| Compound | Symmetry | Case | Functional | Volume per atom [Å3/atom] |
|---|---|---|---|---|
| Ag2HgGeSe2S2 | Pc, no. 7 | nonmagnetic calculation | DFT (r2SCAN) | 25 |